Computed values

tetragonal zirconium(IV) silicate [I4_1/amd], nitrogen–vacancy defect pair (N_O–Vac_O), lowest-energy configuration for each charge state by r2SCAN (remark: the spin is unsure; the pair may not be bound; not checked against measurements) → lowest principal value of the elastic dipole (positive if it expands the crystal) (charge -3, Fermi level at the valence band top) 5.1 eV, middle principal value of the elastic dipole (positive if it expands the crystal) (charge -3, Fermi level at the valence band top) 7.2 eV, highest principal value of the elastic dipole (positive if it expands the crystal) (charge -3, Fermi level at the valence band top) 17.9 eV